DFT results

[MS0] TaVN2 (P-6): formation energy = -1.10 eV/atom
[r2SCAN] La2YLuPSbBi2 (Pm): formation energy = -1.32 eV/atom
[PBEsol] OsV₂ (P-3m1, #164): formation energy = -0.36 eV/atom
[r²SCAN+D3(BJ)-ATM] InHf₄MgC₂ (P-6m2, #187): formation energy = -0.71 eV/atom
[HSE06] In2SeBr2Cl2 (Fmmm): formation energy = -0.53 eV/atom
[r2SCAN] InSbS₄ (C2/m, #12): formation energy = -0.41 eV/atom
[r²SCAN+D3(BJ)] Al₂Sc₂GeO₈ (C2/m, #12) (remark: doubtful: it includes the strain energy of another functional's geometry): formation energy = -3.09 eV/atom
[HSE06] AlRuO₄ (P2₁/c, #14) (remark: doubtful): formation energy = -1.75 eV/atom
[HSE06] Ti₃NbSi₄ (Pmm2, #25) (remark: doubtful: it includes the strain energy of another functional's geometry): formation energy = -0.49 eV/atom
[r²SCAN+rVV10] Ag₄PdNiY₆ (C2/m, #12): formation energy = -0.41 eV/atom
[HSE06] Al₄BP₅ (R3m, #160): formation energy = -0.50 eV/atom
[vdW-DF3-opt1] Al₂RuHf (F-43m, #216): formation energy = -0.48 eV/atom